| Crystal | Space group | Method | Mean electron effective mass [electron masses] |
|---|---|---|---|
| Ag2 Ge4 O9 | Pca2_1, No. 29 | WC | 0.27 |